Calculated properties

* hydroxylated monoclinic HfO2(-111), with 2.3 terminal OH and 2.3 bridging OH per nm², then modified (OH replaced by F: 3.1 per nm²), recoil ejection of HfF from the surface, kick along the outward normal to the group HfF as a whole with ligands that it shared with its neighbours, which has 6 Hf-O and 1 F-Hf bonds to the surface and whose Hf lies 2.66 Å below the highest atom, 1.31 nm² cell at 0 K, one trajectory after a recoil of 22.49 eV, the departing fragment being the kicked atoms with any ligands that hung on them, less any that have broken away: r²SCAN molecular dynamics (remark: may be off, as the trajectory didn't conserve energy well) force pulling the departing fragment back (at 259.3 fs) 1.10 eV/Å